{"formula": "tetragonal Ag2InGaTe4", "sg": "I-4", "xc": "Boltzmann equation in r²SCAN", "fraction of the phonon thermal conductivity carried by interband tunneling at 300 K (r2SCAN BTE) [%]": 4.53, "κL anisotropy (max/min) at 300 K from the r²SCAN phonon BTE": 1.02, "lattice thermal conductivity along the least conductive direction at 300 K (BTE, r2SCAN) [W/(m K)]": 1.67, "mean phonon Γ/ω at 300 K (r2SCAN BTE) [%]": 4.00, "directionally averaged lattice thermal conductivity κL at 300 K from the r2SCAN phonon BTE [W/(m K)]": 1.69, "r2SCAN orientationally averaged lattice thermal conductivity κ_lat for 50 nm grains at 300 K [W/(m K)]": 0.7}
{"formula": "MgSnP2", "sg": "I-42d", "xc": "Boltzmann equation in r²SCAN", "fraction of the phonon thermal conductivity carried by interband tunneling at 300 K (r2SCAN BTE) [%]": 1.00, "κL anisotropy (max/min) at 300 K from the r²SCAN phonon BTE": 1.16, "lattice thermal conductivity along the least conductive direction at 300 K (BTE, r2SCAN) [W/(m K)]": 18.48, "mean phonon Γ/ω at 300 K (r2SCAN BTE) [%]": 0.70, "directionally averaged lattice thermal conductivity κL at 300 K from the r2SCAN phonon BTE [W/(m K)]": 19.48}
{"formula": "orthorhombic CaGaO(BO3)", "sg": "Ccc2", "xc": "Boltzmann equation in r²SCAN", "fraction of the phonon thermal conductivity carried by interband tunneling at 300 K (r2SCAN BTE) [%]": 13.71, "κL anisotropy (max/min) at 300 K from the r²SCAN phonon BTE": 1.36, "lattice thermal conductivity along the least conductive direction at 300 K (BTE, r2SCAN) [W/(m K)]": 3.00, "mean phonon Γ/ω at 300 K (r2SCAN BTE) [%]": 2.53, "r²SCAN-calculated mean κph at 300 K [W/(m K)]": 3.46}
{"formula": "monoclinic Zn2Si2AsP3", "sg": "C2", "xc": "Boltzmann equation in r²SCAN", "fraction of the phonon thermal conductivity carried by interband tunneling at 300 K (r2SCAN BTE) [%]": 0.35, "κL anisotropy (max/min) at 300 K from the r²SCAN phonon BTE": 1.20, "lattice thermal conductivity along the least conductive direction at 300 K (BTE, r2SCAN) [W/(m K)]": 20.80, "mean phonon Γ/ω at 300 K (r2SCAN BTE) [%]": 0.71, "r²SCAN-calculated mean κph at 300 K [W/(m K)]": 23.1}
{"formula": "monoclinic Y4CuI5", "sg": "C2/m", "xc": "Boltzmann equation in r²SCAN", "fraction of the phonon thermal conductivity carried by interband tunneling at 300 K (r2SCAN BTE) [%]": 6.69, "mean phonon Γ/ω at 300 K (r2SCAN BTE) [%]": 2.09}
{"formula": "triclinic FeSi4P4", "sg": "P1", "xc": "Boltzmann equation in r²SCAN", "fraction of the phonon thermal conductivity carried by interband tunneling at 300 K (r2SCAN BTE) [%]": 0.20, "κL anisotropy (max/min) at 300 K from the r²SCAN phonon BTE": 1.20, "lattice thermal conductivity along the least conductive direction at 300 K (BTE, r2SCAN) [W/(m K)]": 40.56, "mean phonon Γ/ω at 300 K (r2SCAN BTE) [%]": 0.26, "directionally averaged lattice thermal conductivity κL at 300 K from the r2SCAN phonon BTE [W/(m K)]": 44.14}
{"formula": "monoclinic CuCdAlS3", "sg": "Cm", "xc": "Boltzmann equation in r²SCAN", "fraction of the phonon thermal conductivity carried by interband tunneling at 300 K (r2SCAN BTE) [%]": 1.62, "κL anisotropy (max/min) at 300 K from the r²SCAN phonon BTE": 1.43, "lattice thermal conductivity along the least conductive direction at 300 K (BTE, r2SCAN) [W/(m K)]": 4.84, "mean phonon Γ/ω at 300 K (r2SCAN BTE) [%]": 3.07, "r²SCAN-calculated mean κph at 300 K [W/(m K)]": 5.73}
{"formula": "Ga4GeSb2Te", "sg": "I-42m", "xc": "Boltzmann equation in r²SCAN", "fraction of the phonon thermal conductivity carried by interband tunneling at 300 K (r2SCAN BTE) [%]": 0.77, "κL anisotropy (max/min) at 300 K from the r²SCAN phonon BTE": 1.08, "lattice thermal conductivity along the least conductive direction at 300 K (BTE, r2SCAN) [W/(m K)]": 12.40, "mean phonon Γ/ω at 300 K (r2SCAN BTE) [%]": 0.72, "directionally averaged lattice thermal conductivity κL at 300 K from the r2SCAN phonon BTE [W/(m K)]": 13.07}
{"formula": "monoclinic Cd2Zn2TeS3", "sg": "C2", "xc": "Boltzmann equation in r²SCAN+rVV10", "fraction of the phonon thermal conductivity carried by interband tunneling at 300 K (r2SCAN BTE) [%]": 1.01, "κL anisotropy (max/min) at 300 K from the r²SCAN phonon BTE": 1.11, "lattice thermal conductivity along the least conductive direction at 300 K (BTE, r2SCAN) [W/(m K)]": 6.26, "mean phonon Γ/ω at 300 K (r2SCAN BTE) [%]": 1.14, "directionally averaged lattice thermal conductivity κL at 300 K from the r2SCAN phonon BTE [W/(m K)]": 6.52}
{"formula": "Mg(OH)F", "sg": "Pnma", "xc": "Boltzmann equation in r²SCAN", "fraction of the phonon thermal conductivity carried by interband tunneling at 300 K (r2SCAN BTE) [%]": 6.43, "κL anisotropy (max/min) at 300 K from the r²SCAN phonon BTE": 2.20, "lattice thermal conductivity along the least conductive direction at 300 K (BTE, r2SCAN) [W/(m K)]": 6.75, "mean phonon Γ/ω at 300 K (r2SCAN BTE) [%]": 5.37, "directionally averaged lattice thermal conductivity κL at 300 K from the r2SCAN phonon BTE [W/(m K)]": 10.05}
{"formula": "triclinic ZnIn3AsSe4", "sg": "P1", "xc": "Boltzmann equation in r²SCAN+rVV10", "fraction of the phonon thermal conductivity carried by interband tunneling at 300 K (r2SCAN BTE) [%]": 1.42, "κL anisotropy (max/min) at 300 K from the r²SCAN phonon BTE": 1.20, "lattice thermal conductivity along the least conductive direction at 300 K (BTE, r2SCAN) [W/(m K)]": 4.35, "mean phonon Γ/ω at 300 K (r2SCAN BTE) [%]": 0.98, "directionally averaged lattice thermal conductivity κL at 300 K from the r2SCAN phonon BTE [W/(m K)]": 4.89}
{"formula": "rhombohedral Mo3N2", "sg": "R-3m", "xc": "Boltzmann equation in r²SCAN", "fraction of the phonon thermal conductivity carried by interband tunneling at 300 K (r2SCAN BTE) [%]": 0.95, "mean phonon Γ/ω at 300 K (r2SCAN BTE) [%]": 1.25}
{"formula": "monoclinic SiSeS", "sg": "P21/c", "xc": "Boltzmann equation in r²SCAN+D4", "fraction of the phonon thermal conductivity carried by interband tunneling at 300 K (r2SCAN BTE) [%]": 2.00, "directionally averaged lattice thermal conductivity κL at 300 K from the r2SCAN phonon BTE [W/(m K)]": 3.23, "mean phonon Γ/ω (r2SCAN+vdW, 300 K) [%]": 1.0, "lattice thermal conductivity along the least conductive direction at 300 K (BTE, r2SCAN) [W/(m K)]": 0.76, "lattice thermal conductivity anisotropy κ_max/κ_min at 300 K (dispersion-corrected r2SCAN)": 7.9}
{"formula": "orthorhombic lithium indium sulfide", "sg": "Pna21", "xc": "Boltzmann equation in r²SCAN", "fraction of the phonon thermal conductivity carried by interband tunneling at 300 K (r2SCAN BTE) [%]": 1.54, "κL anisotropy (max/min) at 300 K from the r²SCAN phonon BTE": 1.22, "r2SCAN phonon thermal conductivity κph in the direction of poorest heat conduction at 300 K [W/(m K)]": 5.95, "mean phonon Γ/ω at 300 K (r2SCAN BTE) [%]": 1.19, "directionally averaged lattice thermal conductivity κL at 300 K from the r2SCAN phonon BTE [W/(m K)]": 6.43, "observed": "thermal conductivity = 0.076 W/(cm K)"}
{"formula": "rhombohedral BiSb3Te6", "sg": "R3m", "xc": "Boltzmann equation in r²SCAN+rVV10", "fraction of the phonon thermal conductivity carried by interband tunneling at 300 K (r2SCAN BTE) [%]": 15.00, "mean phonon Γ/ω (r2SCAN+vdW, 300 K) [%]": 3.3, "directionally averaged lattice thermal conductivity κL at 300 K from the r2SCAN phonon BTE [W/(m K)]": 1.25, "observed": "Bi0.5Sb1.5Te3 (alloy, R-3m): thermal conductivity = 0.9 W/(m K) (298 K, lattice part, p-type, excess Te)"}
{"formula": "Cd4ZnSe5", "sg": "R3m", "xc": "Boltzmann equation in r²SCAN+rVV10", "fraction of the phonon thermal conductivity carried by interband tunneling at 300 K (r2SCAN BTE) [%]": 3.00, "κL anisotropy (max/min) at 300 K from the r²SCAN phonon BTE": 1.11, "lattice thermal conductivity along the least conductive direction at 300 K (BTE, r2SCAN) [W/(m K)]": 3.70, "mean phonon Γ/ω at 300 K (r2SCAN BTE) [%]": 2.30, "average lattice thermal conductivity at 300 K (r2SCAN+rVV10) [W/(m K)]": 4}
{"formula": "orthorhombic strontium zincate", "sg": "Pnma", "xc": "Boltzmann equation in r²SCAN", "fraction of the phonon thermal conductivity carried by interband tunneling at 300 K (r2SCAN BTE) [%]": 6.30, "κL anisotropy (max/min) at 300 K from the r²SCAN phonon BTE": 1.66, "lattice thermal conductivity along the least conductive direction at 300 K (BTE, r2SCAN) [W/(m K)]": 3.90, "mean phonon Γ/ω at 300 K (r2SCAN BTE) [%]": 2.70, "r²SCAN-calculated mean κph at 300 K [W/(m K)]": 5.22}
{"formula": "tetragonal Ga4GeSb2Se", "sg": "I-42m", "xc": "Boltzmann equation in r²SCAN+rVV10", "fraction of the phonon thermal conductivity carried by interband tunneling at 300 K (r2SCAN BTE) [%]": 1.18, "κL anisotropy (max/min) at 300 K from the r²SCAN phonon BTE": 1.07, "lattice thermal conductivity along the least conductive direction at 300 K (BTE, r2SCAN) [W/(m K)]": 9.41, "mean phonon Γ/ω at 300 K (r2SCAN BTE) [%]": 0.87, "directionally averaged lattice thermal conductivity κL at 300 K from the r2SCAN phonon BTE [W/(m K)]": 9.86}
{"formula": "hexagonal Er2CTe", "sg": "P63/mmc", "xc": "Boltzmann equation in r²SCAN+rVV10", "fraction of the phonon thermal conductivity carried by interband tunneling at 300 K (r2SCAN BTE) [%]": 1.71, "mean phonon Γ/ω at 300 K (r2SCAN BTE) [%]": 1.76}
{"formula": "triclinic ZrSbO4", "sg": "P-1", "xc": "Boltzmann equation in r²SCAN", "fraction of the phonon thermal conductivity carried by interband tunneling at 300 K (r2SCAN BTE) [%]": 31.72, "κL anisotropy (max/min) at 300 K from the r²SCAN phonon BTE": 1.34, "r2SCAN phonon thermal conductivity κph in the direction of poorest heat conduction at 300 K [W/(m K)]": 1.74, "mean phonon Γ/ω at 300 K (r2SCAN BTE) [%]": 3.99, "directionally averaged lattice thermal conductivity κL at 300 K from the r2SCAN phonon BTE [W/(m K)]": 2.03}
{"formula": "tetragonal CuBe2GaSe4", "sg": "I-42m", "xc": "Boltzmann equation in r²SCAN", "fraction of the phonon thermal conductivity carried by interband tunneling at 300 K (r2SCAN BTE) [%]": 0.67, "κL anisotropy (max/min) at 300 K from the r²SCAN phonon BTE": 1.17, "lattice thermal conductivity along the least conductive direction at 300 K (BTE, r2SCAN) [W/(m K)]": 15.26, "mean phonon Γ/ω at 300 K (r2SCAN BTE) [%]": 0.87, "r²SCAN-calculated mean κph at 300 K [W/(m K)]": 16.9}
{"formula": "AuAsO4", "sg": "C2/c", "xc": "Boltzmann equation in r²SCAN", "fraction of the phonon thermal conductivity carried by interband tunneling at 300 K (r2SCAN BTE) [%]": 2.80, "κL anisotropy (max/min) at 300 K from the r²SCAN phonon BTE": 3.13, "lattice thermal conductivity along the least conductive direction at 300 K (BTE, r2SCAN) [W/(m K)]": 3.99, "mean phonon Γ/ω at 300 K (r2SCAN BTE) [%]": 1.50, "r²SCAN-calculated mean κph at 300 K [W/(m K)]": 8.7}
{"formula": "monoclinic Zn2Ge2AsP3", "sg": "C2", "xc": "Boltzmann equation in r²SCAN", "fraction of the phonon thermal conductivity carried by interband tunneling at 300 K (r2SCAN BTE) [%]": 0.00, "κph anisotropy (most conductive over least conductive direction) at T = 300 K in r2SCAN": 1.19, "r2SCAN phonon thermal conductivity κph in the direction of poorest heat conduction at 300 K [W/(m K)]": 25.81, "average frequency-normalised phonon broadening at 300 K at the r2SCAN level [%]": 0.7, "directionally averaged lattice thermal conductivity κL at 300 K from the r2SCAN phonon BTE [W/(m K)]": 28.02}
{"formula": "Mg2CdZn2S5", "sg": "I-4m2", "xc": "Boltzmann equation in r²SCAN", "fraction of the phonon thermal conductivity carried by interband tunneling at 300 K (r2SCAN BTE) [%]": 1.60, "κL anisotropy (max/min) at 300 K from the r²SCAN phonon BTE": 1.69, "lattice thermal conductivity along the least conductive direction at 300 K (BTE, r2SCAN) [W/(m K)]": 6.31, "mean phonon Γ/ω at 300 K (r2SCAN BTE) [%]": 1.39, "directionally averaged lattice thermal conductivity κL at 300 K from the r2SCAN phonon BTE [W/(m K)]": 9.19, "r2SCAN orientationally averaged lattice thermal conductivity κ_lat for 20 nm grains at 300 K [W/(m K)]": 2.71}